Computed values

| compound | symmetry | theory | L* value | redness (a*) | CIELAB b* | metric chroma C*ab |
|---|---|---|---|---|---|---|
| TaNi6Cu | P-6m2, no. 187 | r2SCAN | 81 | 3 | 1 | 3 |